Computed values

SrAu2AgAl2 [No. 164]
functional: PBEsol
heat of formation: -0.54 eV atom⁻¹

La4CuZn [No. 123]
functional: r2SCAN
heat of formation: -0.14 eV atom⁻¹